According to BLYP+D3, In substituting for Ga (next to 1 N) in Ga3AlNP3 (space group P3m1) (1 in 12) has a computed gap between filled and empty levels of 0.000 eV.
At the TASK level, a 2D sheet of Bi2In3SbTe9 (remark: doubtful) shows an ionization energy of 5.40 eV.
At the PBEsol+DMFT level, the neutral point defect Cr_La in LaCrF6 (space group #225) (simulation box of 32 atoms) shows a largest lasting moment of a d shell in the paramagnet of 2.976 μB and a largest instantaneous moment of a d shell of 3.041 μB.
At the r²SCAN level, CrPt6Cu (space group Fm-3m) shows a density of states within about 0.4 eV of the Fermi level of 1.024 states/eV per atom, a spin polarisation near the Fermi level of 14.31 % and a largest spin moment on one atom of 3.325 μB.
According to r²SCAN, the point defect O_N (site 6 of 8) in Zn3Al2Si3N8 (space group #6) (1-in-16 replacement) has a substitution energy of -0.90 eV.
According to r²SCAN+D3(BJ), the neutral point defect He_i in KGa (space group #62) (simulation box of 32 atoms) has a computed gap between filled and empty levels of 0.000 eV.
At the HSE06 level, the (100) facet of copper germanide (space group #139) (thickness t = 11.0 Å) (remark: doubtful: it includes the strain energy of another functional's geometry) shows a surface energy of 1.16 J/m2.
At the r²SCAN level, the neutral point defect Va_V in V3Ir4Al8 (space group #221) (simulation box of 30 atoms) shows a density of states within about 0.4 eV of the Fermi level of 0.518 states/eV per atom, a spin polarisation near the Fermi level of 34.57 %, a net spin moment of the cell of 11.26 μB and a largest spin moment on one atom of 2.060 μB.
At the N12 level, the (110) facet of TaRuAu (space group #107) (thickness t = 9.3 Å) shows a computed band gap of 0.00 eV.
At the r²SCAN level, the (010) facet of thallium triiodide (space group #62) (thickness t = 9.3 Å) shows an ionization energy of 6.23 eV.
At the r²SCAN level, Al substituting for Pb (site 1 of 4) in Pb8Se3Te5 (space group P-4m2) (1 in 16) shows a lattice constant a of 6.379 Å, a lattice constant c of 12.75 Å, a mean distance from the doped site to its 6 nearest neighbours of 2.902 Å and a change in volume per atom of -1.565 %.
According to PBE0, sodium oxide (space group #136) has a computed band gap of 3.09 eV.